First-principles data

AgGaTe2 (103) (I-42d)/Ga2O3 (100) (C2/m) interface; r2SCAN+rVV10; interfacial work of separation 0.290 J m⁻²; shortest interatomic distance across the interface 2.40 Å; potential step due to the interface dipole -0.233 eV
NiAl (110) bonded to rock salt-type KCl (001); r2SCAN+rVV10 (remark: this method failed a lab check: a work of adhesion's change between two substrates); interfacial work of separation 0.260 J m⁻²; work of adhesion (lesser of the work of separation and twice the metal surface energy) 0.255 J m⁻²; wetting angle θ 151 degrees
Cmc21 K2Se3(100) on Cmcm Ta3N5(001); r2SCAN+rVV10; interfacial work of separation 0.645 J m⁻²; shortest interatomic distance across the interface 2.62 Å; potential step due to the interface dipole 0.703 eV
KAgO (110) (I4/mmm)/MgF2 (101) (P42/mnm) interface; r2SCAN+rVV10; interfacial work of separation 0.650 J m⁻²; shortest interatomic distance across the interface 2.16 Å; potential step due to the interface dipole -2.88 eV
I4/mcm Mo5Si3(101) on Pbcn BiVO4(010); r2SCAN+rVV10 (remark: this method failed a lab check: work of separation); interfacial work of separation 1.75 J m⁻²
HfSiO4 (101) (I41/amd)/ZnS (110) (F-43m) interface; r2SCAN+rVV10; interfacial work of separation 0.942 J m⁻²; shortest interatomic distance across the interface 2.05 Å; potential step due to the interface dipole -1.25 eV
Mo2GaC (0001) (P63/mmc)/HfZrO4 (001) (P21) [ferroelectric hafnia (100)] interface; r2SCAN+rVV10 (remark: this method failed a lab check: work of separation); interfacial work of separation 2.33 J m⁻²
TiN (100) (Fm-3m)/Rb2PtCl6 (100) (Fm-3m) interface; r2SCAN+rVV10 (remark: this method failed a lab check: work of separation); interfacial work of separation 0.334 J m⁻²
Fm-3m Cu(111) on P-3m1 SrMg2Sb2(0001), fit 2; r2SCAN+rVV10 (remark: this method failed a lab check: work of separation); interfacial work of separation 1.43 J m⁻²
Mo3Ga (100) (Pm-3n)/Zr3GeO8 (001) (I-42m) interface; r2SCAN+rVV10 (remark: this method failed a lab check: work of separation); interfacial work of separation 1.95 J m⁻²
VP (10-10) (P63/mmc)/CaCN2 (11-20) (R-3m) interface; r2SCAN+rVV10 (remark: this method failed a lab check: work of separation); interfacial work of separation 0.599 J m⁻²
Cu (111) bonded to ZrO2 (−111) (baddeleyite type); r2SCAN+rVV10 (remark: this method failed a lab check: a work of adhesion's change between two substrates); interfacial work of separation 0.970 J m⁻²; work of adhesion (lesser of the work of separation and twice the metal surface energy) 0.965 J m⁻²; wetting angle θ 119 degrees; vs experiment: Cu on ZrO2: work of adhesion = 0.65 J/m² (liquid metal)